Computed values

Formula & Symmetry & Case & Method & Result \\
\hline
1T-tungsten(IV) sulfide & P-3m1, no. 164 & - & r2SCAN+rVV10 & near-Fermi-level density of states (DOS, window half-width ≈ 0.2 eV) 0.375 states/eV per atom; mean Fermi velocity ⟨v$_{F}$⟩ 4.546 10⁵ m/s \\
NbRu$_{4}$Al$_{3}$ & Cmmm, no. 65 & -0.8% biaxial strain in the (100) plane & DFT (r2SCAN) & near-Fermi-level density of states (DOS, window half-width ≈ 0.2 eV) 0.406 states/eV per atom; energy difference ΔE with respect to the unstrained lattice 2.547 meV atom⁻¹; average of the two in-plane principal stresses (tension taken as positive) -3.712 GPa \\